Computed values

Se substituting for O (site 2 of 3) in Ba6O5F (C2/m) (1 in 15) was studied in r²SCAN, where its energy of substitution equals 2.33 eV. Within GGA-PBEsol, Cd substituting for Zn in Tl2ZnSnSe4 (I-42m) (1 in 4) is found to have an energy of substitution of 0.12 eV.